DFT results

Ta$_{6}$Co$_{6}$Si (R$\bar{3}$m) | DFT (r2SCAN) | E$_{f}$ -0.14 eV per atom
Cu$_{2}$MgSnS$_{4}$ (Pm) | r²SCAN+rVV10 | E$_{f}$ -0.68 eV per atom